First-principles data

Compound & System & Functional & Remark & lg of the substrate-to-substrate uptake rate ratio, Ru(0001) divided by Al$_2$O$_3$, T = 150 °C \\
\hline
clean Ru(0001) surface versus an a-Al$_2$O$_3$ surface with 7.2 OH groups per nm² & initial uptake of bis(ethylcyclopentadienyl)ruthenium after the inhibitor bis(dimethylamino)dimethylsilane (100 Pa; a full layer wherever it stays), partial pressure of the precursor: 10 Pa & transition-state theory on optB88-vdW//r2SCAN+rVV10 (no better than guessing on published processes) & r2SCAN+rVV10 missed its lab check on sticking probabilities; first steps on ideal surfaces, not a film's selectivity; one patch of a glass that a learned potential made; the slab has a lower form; this approach missed its lab check on selectivity; uptake on Ru(0001) is rough & 30.4 \\